DFT results

- half-Heusler TiPtGe, +1.6% biaxial strain parallel to (001), zero out-of-plane strain: AM05 strain energy 9.335 meV/atom, avg. in-plane stress (+ = tension) 5.256 GPa
- RuPt (space group Pmma, No. 51): PET-OMat-S (machine-learned potential) enthalpy of formation 0.10 eV atom⁻¹
- CdY2PbO6 (space group R3, No. 146): SCAN+rVV10 cell volume per atom 14.3 A^3/atom
- Sr2PdPtH8 (space group C2/m): r²SCAN+D3(BJ) cell volume per atom 12.0 A^3/atom